DFT results

[r2SCAN] Ag₈Zn₂Ga (space group #12), (51-1)-oriented surface: specific surface energy = 0.9 J/m^2
[r2SCAN] Hf₇SiO₁₆ (space group #1), (01-1)-oriented surface: specific surface energy = 1.3 J/m^2